At the r²SCAN level, interstitial N in Ta (Im-3m) (under 1 bar of N2, if no compound forms) (remark: this method missed its lab check on heats of solution; beyond the dilute limit, so only a formal value) shows a log10 of the solubility in N atoms per host atom (100 °C) of 35.6, a log10 of the solubility in N atoms per host atom (400 °C) of 17.9 and a log10 of the solubility in N atoms per host atom (800 °C) of 9.8. At the r²SCAN level, interstitial N in Mo2C (Pbcn) (N takes a site of C and pushes that atom out, under 1 bar each of NH3 and H2, if no compound forms) (remark: not checked against measurements; the lowest interstitial has a host atom off its site, which may take a high barrier to reach; in the undisturbed crystal it would dissolve less, bind to vacancies more strongly and perhaps move faster) shows a log10 of the solubility in N atoms per host atom (100 °C) of -16.4, a log10 of the solubility in N atoms per host atom (400 °C) of -8.5 and a log10 of the solubility in N atoms per host atom (800 °C) of -4.7.